First-principles data

According to r2SCAN, cubic In3Mg (space group Pm-3m) has a volume per atom of 24.3 Å³ per atom.
At the r2SCAN level, orthorhombic palladium(II) bromide (PdBr2) (space group Pnnm) (temperature: 600, doping: 21) shows an inertial (conductivity) effective mass at 10²¹ electrons/cm³ and 600 K of 1.47 m_e, a N_v*K* (n-type, n = 10²¹ cm⁻³, T = 600 K) of 6.2, a (S²σ)_max for electron doping along the highest-PF axis (CRTA, τ = 10 fs, T = 600 K) of 189.7 μW/(cm K²), a hole transport effective mass at 600 K and a carrier density of 10²¹ cm⁻³ of 1.60 m_e, a Fermi surface complexity factor at a hole concentration of 10²¹ cm⁻³ and 600 K of 0.9 and a maximum p-type power factor along the best axis at 600 K (τ = 10 fs) of 20.3 μW/(cm K²).
At the r2SCAN+rVV10 level, monoclinic GeSeTe3Zr (space group P21/m) shows a formation enthalpy of -0.68 eV/atom.
According to r2SCAN, hexagonal InNZr2 (space group P63/mmc) has a volume per atom of 17.5 Å³ per atom.
According to r2SCAN, orthorhombic IrLiSn (space group Cmcm) has a magnetic moment per atom of 0.00 μ_B/atom.
At the r2SCAN level, orthorhombic sodium orthoborate (Na3BO3) (space group Imm2) shows a magnetic moment per atom of 0.00 μ_B/atom.
At the r2SCAN level, monoclinic Ca3Ga5Zn6 (space group C2/m) shows a volume per atom of 19.0 Å³ per atom.
At the r2SCAN level, rhombohedral iridium(III) selenide (Ir2Se3) (space group R-3c) shows a magnetic moment per atom of 0.00 μ_B/atom.
At the Boltzmann equation in PET-MAD, on a structure that the potential relaxed and DFT didn't level, hexagonal Be3P4Sc2 (space group P63mc) (temperature: 300) shows a direction-averaged lattice thermal conductivity at 300 K from the phonon BTE with a machine-learning interatomic potential of 13.15 W m-1 K-1, a lattice thermal conductivity (LTC) along the highest-LTC direction, MLFF-based BTE, 300 K of 16.93 W m-1 K-1, a lattice thermal conductivity along the least conductive direction at 300 K (BTE, machine-learned potential) of 5.60 W m-1 K-1, a highest-to-lowest directional ratio of lattice thermal conductivity κ_l at 300 K obtained by solving the BTE with a machine learning potential (MLP) of 3.02, a directionally averaged lattice thermal conductivity κ_L of the isotopically pure crystal at 300 K from the phonon BTE with an ML potential of 13.15 W m-1 K-1 and a mean frequency-normalised phonon linewidth at 300 K from MLIP-based Boltzmann transport of 0.9 %.
According to r2SCAN, orthorhombic Ga6Sr (space group Cmmm) has a volume per atom of 20.6 Å³ per atom.
At the r2SCAN+rVV10 level, KHfS2 (space group R-3m) shows a minimum ħω_p over polarizations of 1.25 eV, a flat-surface solar absorptance of 58 %, a −ε′/ε″ (633 nm) of 0.00 and a R(633 nm) of 12 %.
According to r2SCAN+rVV10, LiSc2Cu3P4 (space group P3m1) has a volume per atom of 15.5 Å³ per atom.
At the HSE06 level, AgGaSiTe4 (space group I-4) shows a calculated smallest direct gap of 0.90 eV.
According to r2SCAN, trigonal B3Pt4Tc5 (space group P3m1) has a crystallographic density D_x of 14.26 g/cm³, an energy above the convex hull of competing phases of 137 meV per atom, an energy of cohesion of 6.25 eV/atom and a N(E_F) of 0.90 per eV per atom.
According to derived from harmonic phonons (r2SCAN+U, with PBE+U's Born charges), orthorhombic F4LiMo (space group Cmmm) has a volumetric specific heat at 298 K from r2SCAN+U harmonic phonons of 2.88 MJ/(m³·K).
At the r2SCAN level, hexagonal In2MgNi3 (space group P6/mmm) shows a r2SCAN plasma frequency of 4.96 eV, a r2SCAN resistivity of a square wire of width 8 nm at 300 K of 11.4 μΩ·cm, an electrical resistivity due to phonon scattering at 77 K, calculated with Ziman's formula and the r2SCAN functional of 2.08 μΩ·cm, a phonon-limited TCR at 300 K of 0.36 % per K, a Drude momentum relaxation time at T = 300 K calculated with r²SCAN of 16.7 fs and a maximum-to-minimum directional resistivity ratio from the r²SCAN functional of 4.33.
At the G0W0 from r2SCAN level, tetragonal Cl4K2Mg (space group I4/mmm) (start: r²SCAN) shows a minimum direct G0W0 band gap (r2SCAN starting point) of 8.59 eV and an energy difference between the lowest direct and fundamental quasiparticle gaps (G₀W₀, r²SCAN starting point) of 0.26 eV.
According to anisotropic Eliashberg theory in r2SCAN, Nb2CSe2 (space group P-3m1) has a T_c (anisotropic Eliashberg, r2SCAN) of 0.3 K.
According to PBEsol, tetragonal BaIn3Mg (space group I-4m2) has a crystallographic density D_x of 5.89 g/cm³ and a N(E_F) of 0.33 per eV per atom.
Experimentally, NaPF6 (Fm-3m) has a density of 2.369 g/cm³ (298 K). According to r2SCAN, cubic sodium hexafluorophosphate (NaPF6) (space group Fm-3m) has a crystallographic density D_x of 2.39 g/cm³, an energy above the convex hull of competing phases of 8 meV per atom and an energy of cohesion of 4.17 eV/atom.
At the r2SCAN level, CaTh2N2Se2 (space group R-3m) (temperature: 300) shows a lattice thermal conductivity along the most conductive direction at 300 K (BTE, r2SCAN) of 12.33 W m-1 K-1, a mean κ_lat at 300 K with no phonon–isotope scattering (r2SCAN phonon BTE) of 10.64 W m-1 K-1, a relative weight of four-phonon processes in the scattering of heat-conducting phonons at 300 K (r2SCAN Boltzmann transport) of 6 % and a κ-weighted median phonon MFP (r2SCAN, BTE, 300 K) of 41.0 nm.
At the HSE06 level, monoclinic Cd2F2O (space group Cc) shows a calculated band gap of 2.62 eV.
At the r2SCAN level, tetragonal Br4RbTl (space group I41/a) shows a static k value of 7.5.
According to HSE06, monoclinic H8Mg3Os (space group C2) has a calculated band gap of 4.98 eV.